Simulation summary

transition-state theory on rev-vdW-DF2//r²SCAN+rVV10 run on a-SiO2 with an OH site density of 4.1 sites/nm², reaction O-H* + MoOF4 → O-MoOF3* + HF at a full inhibitor layer of (dimethylamino)trimethylsilane (bound by SiMe3(NMe2) + H* → SiC3H9* + C2H7N; 2.8 per nm²), cell footprint 1.45 nm², gas pressure set to 10 Pa (remark: not checked against measurements; an unconfirmed saddle; one patch of a glass that a learned potential made; the slab has a lower form; with estimated vibrations) finished: log10 of the rate constant from the adsorbed state in s⁻¹ at 400 °C = -0.2